Calculations on Pb2CdBr6 in P-31m (-1% uniaxial strain along [11-20]) with rev-vdW-DF2 yield a volume of 33 Å3/atom.